When MoVSi<sub>4</sub> in C2/m is calculated with r²SCAN, the mean distance from the V site to its 10 nearest neighbours is 2.567 Å.